First-principles data

We ran HSE06 on Y3VO6 (space group R-3) and found that its theoretical E_LUMO − E_HOMO is 3.011 eV and its highest spin moment of any atom is 1.870 Bohr magnetons. When Li at the Cu position (LiCu) in CaCu₆O₈ (calcium copper oxide) (space group Fm3̄m, #225) (1/24 substitution) is calculated with HSE06 (remark: doubtful: a missing or small moment may come from starting with too little spin, or none), the D(E) averaged from about 0.4 eV below to about 0.4 eV above E_F is 0.319 states/eV per atom. We ran HSE06+D3(BJ) on a sheet of Pt2Se3Te (space group Pm) (1 layer) (remark: doubtful: this k-mesh is coarse for a metal) and found that its E_vac − E_CBM is 3.92 eV. We ran EAM (force field) on intermetallic Fe₄Pt₅Ni (space group P4/mmm, #123) (remark: without LO-TO splitting) and found that its maximum zone-center phonon frequency (no LO-TO splitting) is 238 cm^-1. We ran HSE06 on intermetallic Fe₄Pt₄Ni(100) (space group I4/mmm, #139) (8.1 Å thick) and found that its theoretical E_g is 0.00 eV. We ran HISS on the (001) surface of Hf2CuSi4 (space group Cmcm) (3.6 Å film) and found that its theoretical E_g is 0.00 eV. We ran PBEsol on intermetallic Ti₅In₄Ga(101) (space group P4/mmm, #123) (11.6 Å thick) and found that its surface energy per unit area is 1.73 J m-2. We ran PBEsol on BaO₃ (barium oxide) (space group Aea2, #41) and found that its formation enthalpy is -1.48 eV/atom. We ran HSE06 on Cd3Zn2SeTe4 (space group R3m) and found that its lattice constant a is 4.460 angstrom, its unit-cell parameter c is 54.83 angstrom, its ρ_calc is 5.577 g/cm³, its average distance from each atom to its closest neighbor is 2.684 angstrom and its shortest interatomic contact is 2.652 angstrom. When intermetallic PtNiCu₃(010) (space group Imm2, #44) (3.5 Å thick) is calculated with r2SCAN+rVV10, the surface energy per unit area is 2.18 J m-2. We ran PBEsol on AgAl₄InSe₈ (silver aluminum indium selenide) (space group P4̄2m, #111) and found that its bulk modulus B_0 is 37 GPa. We ran HSE12s on a neutral Ti vacancy (VTi) in intermetallic TiMoAl₆ (space group P4/mmm, #123) (32-site supercell) and found that its D(E) averaged from about 0.4 eV below to about 0.4 eV above E_F is 0.253 states/eV per atom. We ran optB88-vdW on a neutral La vacancy in La2TeH4 (space group R-3m) (49-atom cell, from the pure elements) (remark: doubtful: it includes the strain energy of another functional's geometry) and found that its E_form is 8.48 eV. We ran r2SCAN on intermetallic NbV₅W₄(110) (space group P4/mmm, #123) (6.5 Å thick) and found that its work function is 4.86 eV. We ran HSEsol on Ba substituting for Ca in Ca2Cu3O5 (space group Cmmm) (1 in 8) and found that its D(E) averaged from about 0.4 eV below to about 0.4 eV above E_F is 0.199 states/eV per atom. When Rh at the Ir position (RhIr) in intermetallic Ir₂CoGa₄ (space group R3̄m, #166) (1/8 substitution) is calculated with PET-OMat-S (machine-learned potential), the substitutional energy is -0.30 eV. We ran SevenNet-0 (machine-learned potential) on Na at the La position (NaLa) (site 1 of 2) in bixbyite La₂O₃ (1/16 substitution) and found that its substitutional energy is 7.49 eV. We ran MACE-MPA-0 (machine-learned potential) on Lu₆IrTe₂ (lutetium iridium telluride) (space group P6̄2m, #189) (remark: doubtful: the cell is unstable against strain in DFT) and found that its G_VRH is 27.24 GPa, its VRH Young's modulus is 73.03 GPa, its elastic stiffness coefficient c11 is 102.5 GPa, its elastic stiffness coefficient c12 is 64.58 GPa, its elastic stiffness coefficient c13 is 60.36 GPa and its elastic stiffness coefficient c33 is 111.0 GPa. We ran LDA on intermetallic SrCa₂Zn₂ (space group I4/mmm, #139) (remark: doubtful: it includes the strain energy of another functional's geometry) and found that its formation enthalpy is -0.07 eV/atom. We ran PBEsol on a neutral Se self-interstitial (Seᵢ) in La₅GeSe₄ (space group I4/m, #87) (30-site supercell) and found that its D(E) averaged from about 0.4 eV below to about 0.4 eV above E_F is 0.455 states/eV per atom. We ran PBEsol on a neutral Zr vacancy in ZrVMn4 (space group F-43m) (24-atom cell) and found that its D(E) averaged from about 0.4 eV below to about 0.4 eV above E_F is 1.372 states/eV per atom, its net spin magnetic moment per cell is 0.000 Bohr magnetons and its highest spin moment of any atom is 0.000 Bohr magnetons. We ran r2SCAN+SOC on the (100) surface of BaSrAu4 (space group Immm) (9.5 Å film) (remark: doubtful) and found that its D(E) averaged from about 0.2 eV below to about 0.2 eV above E_F is 0.304 states/eV per atom. When intermetallic TaIrCu₃Ni (space group R3m, #160) is calculated with SevenNet-l3i5 (machine-learned potential), the formation enthalpy is -0.15 eV/atom. We ran PET-OMat-S+D3(BJ) (machine-learned potential) on Al₂GaB₂As₅(112̄0) (space group R3m, #160) (5.6 Å thick) and found that its surface energy per unit area is 0.81 J m-2.